Task: estimate the PBEsol result for Al5P4Sb (Imm2).
Answer: electron effective mass m* 0.32 mₑ

Task: estimate the LDA result for In2SiGeO6 (P31m, #157).
Answer: electron effective mass m* 0.29 mₑ

Task: estimate the LDA result for Sc2InYN4 (Cmmm).
Answer: electron effective mass m* 0.27 mₑ

Q: What does HISS give for Al6P4AsSb (P3m1, #156)?
A: The electron effective mass m* is 0.35 mₑ.

Task: estimate the r2SCAN result for Cd6MgSe3Te4 (R3m, #160).
Answer: electron effective mass m* 0.10 mₑ

Q: What does r2SCAN+rVV10 give for RbBaSbCl6 (P312, #149)?
A: The electron effective mass m* is 1.06 mₑ.

Q: What does AM05 give for Li2Cd2BrCl5 (P1, #1)?
A: The electron effective mass m* is 0.41 mₑ.

Q: What does r2SCAN give for BaSiTe3 (C2/m) (remark: doubtful: two programs disagree under PBEsol)?
A: The electron effective mass m* is 0.70 mₑ.

Q: What does r2SCAN give for Ca2InO3Cl (P4/nmm, #129)?
A: The electron effective mass m* is 0.42 mₑ.

Q: What does r2SCAN give for CaAl2S4 (I422, #97) (remark: doubtful)?
A: The electron effective mass m* is 0.56 mₑ.

Q: What does PBEsol give for Cu3Al3SiSe8 (P-4)?
A: The electron effective mass m* is 0.16 mₑ.

Q: What does PBEsol give for Mg6CdO7 (Immm, #71)?
A: The electron effective mass m* is 0.36 mₑ.

Task: estimate the PBEsol result for Al4PAs2Sb (R3m).
Answer: electron effective mass m* 0.33 mₑ

Task: estimate the TPSS result for MgGeN2 (R3m, #160) (remark: doubtful: the gap is so narrow that the bands may be inverted).
Answer: electron effective mass m* 0.10 mₑ

Q: What does r2SCAN give for CuInAl3GaS8 (R3m)?
A: The electron effective mass m* is 0.21 mₑ.

Q: What does r2SCAN give for BeAg2PbS4 (I-4)?
A: The electron effective mass m* is 0.12 mₑ.